Computed values

r²SCAN predicts that Hf₂Fe₃Si (space group No. 194) has a formation energy of -0.48 eV/atom.